Computed values

When the aqueous cleavage of the Al-O bond of Al(OH)2(H2O)-OAl(OH)2(H2O) (a cluster model of Al2O3) by oxalic acid (plus 3 explicit H2O, etchant conc. 1 M, route beginning with attachment of the incoming group to the metal) is calculated with ωB97M-V/C-PCM//B3LYP-D4 (remark: this method missed its lab check; no saddle was found, so a constrained structure stands in for it; includes the metal's uptake of water; the metal may hold too few waters; forms with a further bridge, which can be much lower, were left out), the Gibbs energy of the second transition state relative to the separated reactants (Al-O forms, 25 °C) is -10.8 kJ/mol.
We ran ωB97M-V/SMD//B3LYP-D4 on aqueous Zr-O scission with HF as the etching species (Zr(OH)2F-OZr(OH)3 cluster for ZrO2) (plus 3 explicit H2O, etchant conc. 1 M, route beginning with attachment of the incoming group to the metal) (remark: this method missed its lab check; another path, with a much lower barrier, may be taken instead; the metal has fewer neighbors than in many solids, so may react far more easily than its film; the metal may hold too few waters; ωB97M-V's barriers on metals are below measured ones; forms with a further bridge, which can be much lower, were left out) and found that its gas-phase electronic part of the Gibbs energy barrier at 25 °C is 24.2 kJ/mol, its continuum solvation part of the Gibbs energy barrier at 25 °C is 30.3 kJ/mol, its zero-point part of the Gibbs energy barrier at 25 °C is -15.8 kJ/mol, its thermal enthalpy part of the Gibbs energy barrier at 25 °C is 2.1 kJ/mol and its entropic (-TΔS) part of the Gibbs energy barrier at 25 °C is -5.1 kJ/mol.